* missing arsenic atom near the interface of In$_{0.5}$Al$_{0.5}$As coherently grown on In$_{0.5}$Ga$_{0.5}$As(001), 2.2 Å into the In0.5Al0.5As from interface 1, at a site bonded to 2 Al + 2 In: HSE06 (remark: one site in one model; this method missed its lab check) isotropic 115In hyperfine parameter at the most spin-polarized atom in charge state +2 434.1 MHz